non-crystalline InGaZnO4 formed by cooling at 270 kelvin per picosecond, Zn atom (bonded to 4 O at 1.89 to 2.22 Å), defect-free, melt-quenched sample 5 by r2SCAN with semicore states (remark: such values missed their lab check; a learned potential made the glass) => ⁶⁷Zn quadrupole coupling constant (C_Q) 44.8 MHz